Formula; Space group; Method; Result; observed
ordered TaW2.5Mo2.5; C2/m; r²SCAN; calculated band gap 0.00 eV; -
BiCrO3; Pnma; r2SCAN+U; "elongation of the equilibrium crystal shape 1.03; flatness of the equilibrium crystal shape 1.02; percentage area of the main crystallographic form in the equilibrium habit 23 %; mean surface energy of the equilibrium morphology 1.22 J/m²; formation energy of a 5 nm nanoparticle -1.742 eV/atom; sphericity of the Wulff shape 0.953"; -
In36OsTe18Se17; P3m1; r2SCAN+rVV10; "mass density 5.84 g cm⁻³; energy relative to competing phases 74 meV atom⁻¹; cohesive energy 3.16 eV/atom; total density of states (TDOS) at E_F 0.11 per eV per atom"; -
zirconia (ZrO2); P4_2/nmc; HSE06; calculated band gap 5.74 eV; band gap 5.8 eV (tetragonal)